Simulation summary

At the PBEsol on HSE06 geometries level, the complex formed by substitutional Li on the Al site and a N-site vacancy (LiAl–VN) in wurtzite AlN (charge 0, spin 1/2, about Cs symmetry, nucleus: Al with 4 N at 1.86 to 1.91 Å, 3.0 Å from the atom with the most spin, mean of 2 alike) (remark: rough, as it's sensitive to the k-mesh; the isotropic part lacks core polarization) shows an isotropic ²⁷Al HFCC of 12.4 MHz and a ²⁷Al dipolar hyperfine coupling b (A_∥ = a_iso + 2b) of 0.81 MHz.
According to DD-PBE0 on HSE06 geometries, the complex formed by substitutional Mg on the Al site and substitutional N on the O site (MgAl–NO) in sapphire (Al2O3) (charge 0, spin 1, about C1 symmetry, nucleus: Al with 5 O at 1.84 to 1.97 Å and 1 N at 1.91 Å, 1.91 Å from the atom with the most spin) (remark: the isotropic part lacks core polarization) has an isotropic ²⁷Al HFCC of -20.3 MHz and a ²⁷Al dipolar hyperfine coupling b (A_∥ = a_iso + 2b) of 1.40 MHz.